Calculated properties

| formula | symmetry | system | functional | remark | electron effective mass [m_e] |
|---|---|---|---|---|---|
| BeGeAsP | I2$_{1}$2$_{1}$2$_{1}$ | - | GGA-PBEsol | - | 0.34 |
| BN | P-6m2 | sheet, 2 layers | GLLB-SC | - | 0.54 |
| NiO$_{8}$ICl | R3 | - | r²SCAN | - | 0.80 |
| InAlO$_{3}$ | R3c | - | r²SCAN | - | 0.31 |
| Al$_{5}$Sb$_{2}$P$_{2}$As | C2 | - | GGA-PBE | doubtful | 0.33 |
| GaAl$_{3}$PSb$_{3}$ | Pm | - | r²SCAN | - | 0.25 |
| Cd$_{2}$HgSeTe$_{2}$ | P3m1 | - | r²SCAN | - | 0.04 |
| Al$_{6}$As$_{3}$SbP$_{2}$ | Cm | - | GGA-PBEsol | doubtful | 0.31 |
| Al4As2PSb | Pm | - | GGA-PBEsol | doubtful | 0.22 |
| FeC$_{2}$N$_{2}$Te$_{2}$ | C2/m | 2D form, 1-layer slab | DFT-LDA | doubtful | 0.65 |
| HfZrCl$_{8}$ | P2 | - | optB88-vdW | - | 4.87 |
| Sc$_{2}$AlGaO$_{6}$ | Cm | - | GGA-PBE | - | 0.55 |